Calculated properties

Within PBEsol, BSi₂As in I4̄2d, #122 is found to have a softest optical mode frequency at q = 0 (negative if unstable) of 143.1 cm^-1.

L12 Pt₃Cd (on the lattice of Pt3Ag) was studied in r²SCAN+SOC, where its electronic DOS in a window of about ±0.2 eV centered on the Fermi energy equals 0.852 states/eV per atom.

Ga₇P₃As₃Sb in R3m, #160 (-1.2% uniaxial strain along [0001]) was studied in MACE-MPA-0 (machine-learned potential), where its total energy per atom referenced to zero strain equals 1.212 meV per atom and its applied uniaxial stress (σ > 0 for tension) equals -1.396 GPa.

cesium strontium chloride in P4/mbm, #127 was studied in r2SCAN, where its mean atomic volume equals 35.6 A^3/atom.

Within r2SCAN, Sc₃HfZr₂Ni₆ in C2/m, #12 is found to have an electronic DOS in a window of about ±0.4 eV centered on the Fermi energy of 0.783 states/eV per atom.

AcF2I in P-3m1 (-2.4% uniaxial strain along [1-100], other dimensions held) was studied in HSE06+D3(BJ), where its softest optical mode frequency at q = 0 (negative if unstable) equals 37.20 cm^-1.

Within PET-MAD-S 1.6 (machine-learned potential), TiNb₂Si₂C₅ in P3m1, #156 is found to have a softest optical mode frequency at q = 0 (negative if unstable) of 94.90 cm^-1.

InGaAl₄N₃P₃ in Cm, #8 was studied in PBEsol, where its aggregate compressional wave velocity VP equals 7.213 km/s, its shear sound speed (polycrystalline) equals 3.937 km/s and its Debye temperature ΘD from the average sound velocity equals 521.6 K.

Within PBEsol, ZrNbWPd in Immm (+2% uniaxial strain along [010], other dimensions held) is found to have an electronic DOS in a window of about ±0.2 eV centered on the Fermi energy of 0.821 states/eV per atom, a total energy per atom referenced to zero strain of 5.366 meV per atom and an applied uniaxial stress (σ > 0 for tension) of 4.840 GPa.

YPtSn in P6₃mc, #186 was studied in HSE06, where its electronic DOS in a window of about ±0.2 eV centered on the Fermi energy equals 0.634 states/eV per atom.

Within LDA, Ti₃Sn in Pmmn, #59 (on the lattice of Ti3Al) is found to have an electronic DOS in a window of about ±0.2 eV centered on the Fermi energy of 1.009 states/eV per atom.

Zr₄V₃CrGe₄ in C2/m, #12 (at 15 GPa) was studied in r2SCAN, where its electronic DOS in a window of about ±0.4 eV centered on the Fermi energy equals 0.425 states/eV per atom.

Within r2SCAN, MgMoNi₂C in P4/mmm, #123 is found to have a B0 of 188 GPa.

Sc4HfZrCo6 in I4/mmm was studied in PBEsol+DMFT, where its highest long-lived on-site d-electron moment in the paramagnetic (PM) phase equals 0.362 Bohr magnetons, its max. d-shell μ_inst equals 1.457 Bohr magnetons and its effective mass enhancement equals 1.653.

BaMgZn in P4/nmm, #129 was studied in PBEsol, where its elastic stiffness c44 equals 14.51 GPa, its intraband plasma frequency ωp (isotropic average) equals 3.893 eV, its intraband plasma energy for polarisation parallel to the basal plane equals 4.554 eV, its Drude plasma energy ħω_p along the c axis equals 1.994 eV, its direction-averaged ρλ equals 16.50 10⁻¹⁶ Ω m² and its bulk resistivity × MFP, basal plane equals 12.10 10⁻¹⁶ Ω m².

Within PET-OMat-S (machine-learned potential), magnesium boron nitride in P4/mmm, #123 (started as P4/mmm) is found to have a softest optical mode frequency at q = 0 (negative if unstable) of 149.2 cm^-1, an average κL at 300 K of 13.80 W m⁻¹ K⁻¹, an in-plane (⊥ c) lattice thermal conductivity at 300 K of 15.75 W m⁻¹ K⁻¹, a κph ∥ c at 300 K of 9.909 W m⁻¹ K⁻¹ and a lattice thermal conductivity (κxx + κyy + κzz)/3 at 300 K with one isotope per element of 14.20 W m⁻¹ K⁻¹.

CrCuTe₄ in P2/m, #10 (-1.5% biaxial strain in the (100) plane) was studied in r²SCAN+rVV10, where its magnetic moment per atom equals 0.47 μB per atom.

BeCN₂ in I4̄m2, #119 (+3% biaxial strain in the (001) plane) was studied in TM, where its mean atomic volume equals 9.8 A^3/atom.

Within PBEsol, Sc3ZnC in P63/m is found to have a ΔEf of -0.38 eV/atom.

Within PBEsol+SOC, MnPt2 in Immm (remark: not the ground state) is found to have a magnetic moment per atom of 1.21 μB per atom.

Ta₆O in C2/m, #12 (-2.4% biaxial strain in the (001) plane) was studied in SevenNet-0 (machine-learned potential), where its mean atomic volume equals 16.5 A^3/atom.

Within HSE06, Sc₂ZrIn in Pmmm, #47 (remark: doubtful: the average over energy may be far from the value at the Fermi level itself, and can even change the other way) is found to have an electronic DOS in a window of about ±0.2 eV centered on the Fermi energy of 0.732 states/eV per atom.

Al₄Se₃SCl₄ in P1, #1 was studied in rMS-RPBEl (remark: doubtful: it includes the strain energy of another functional's geometry), where its ΔEf equals -1.17 eV/atom.

Within LDA, NaSrSb in F4̄3m, #216 is found to have a theoretical lowest direct band-gap energy E_dir of 1.732 eV.